Calculated properties

## (100) SnGe₃ surface (P2/m), 20.5 Å layer with hydrogen surface passivation
r2SCAN results
near-Fermi-level density of states (DOS, window half-width ≈ 0.2 eV): 0.017 states/eV per atom

## TiVRuSn (F-43m), (110) surface, 8.9 Å film
HSE12s results
near-Fermi-level density of states (DOS, window half-width ≈ 0.2 eV): 0.142 states/eV per atom
spin polarization ratio near the Fermi energy: 95.92 %
largest local magnetic moment (spin contribution): 2.752 μ_B

## (110) TiPtAu surface (I4mm), 7.1 Å thick film
HSE06 results
near-Fermi-level density of states (DOS, window half-width ≈ 0.2 eV): 0.493 states/eV per atom

## (100) Ba₃Ge₄ surface (Immm), 10.6 Å thick film
PBEsol results
near-Fermi-level density of states (DOS, window half-width ≈ 0.2 eV): 0.402 states/eV per atom

## (010) Cu₃BiS₄ surface (Pmn2₁), 13.0 Å thick film
BEEF-vdW results
near-Fermi-level density of states (DOS, window half-width ≈ 0.2 eV): 0.784 states/eV per atom

## (110) CrMnCoSi surface (F4̄3m), 7.9 Å thick film
PBEsol results
remark: doubtful
near-Fermi-level density of states (DOS, window half-width ≈ 0.2 eV): 0.809 states/eV per atom
spin polarization ratio near the Fermi energy: 14.30 %
largest local magnetic moment (spin contribution): 2.846 μ_B

## PdAu2In (I-4m2), (100) surface, 10.3 Å film
OFR2 results
remark: doubtful
near-Fermi-level density of states (DOS, window half-width ≈ 0.2 eV): 0.459 states/eV per atom

## (100) Y₂ZrCo₂ surface (Immm), 7.5 Å thick film
vdW-DF-C09 results
near-Fermi-level density of states (DOS, window half-width ≈ 0.2 eV): 1.043 states/eV per atom